Computed values

compound  symmetry  theory  refractive index at long wavelengths  electronic permittivity  refractive index at 589 nm  birefringence at long wavelengths  birefringence at 589 nm  onset of direct absorption at 1 per μm [eV]
RbCuSbCl6  P1  r2SCAN+rVV10 shifted to the HSE06 gap  1.93  3.72  2.01  0.158  0.210  2.66